First-principles data

When NaLiTaNbO6 [R3] is calculated with HSEsol, the calculated Eg is 4.61 eV. We ran DFT-PBE on scandium on the zirconium site (ScZr) (8-fold site) in Zr3GeO8 [I-42m] (1 in 6) (remark: doubtful: it includes the strain energy of another functional's geometry) and found that its substitution energy is 2.60 eV.